With DFT-HSE06, we obtain for rhombohedral Sn2Si5C6Ge [R3m] a heat of formation of 0.3 eV per atom.

Calculations on cubic Al2Ta3C [P4132] with DFT-r2SCAN yield a heat of formation of -0.5 eV per atom.